an extra Ru atom in amorphous Si3N4, charge 0, mean over cells; DFT (r2SCAN) (remark: not checked against measurements; a learned potential made the glass; the guest binds to a flaw of the glass in some cells); barrier to migrate 10 Å from its lowest site: 3.89 eV
F-terminated bixbyite In2O3(111) (fluorinated, 3.4 bridging F nm⁻²) with an additional 1.1 HF nm⁻² adsorbed, removal of one surface atom as InF3(g), 1.78 nm² cell; RPBE//r2SCAN+rVV10 (remark: not checked against measurements; a rebuilt layer, which a real surface needn't reach; an upper bound); removal energy (at the easiest site found, with any ligands taken from the surface): 3.35 eV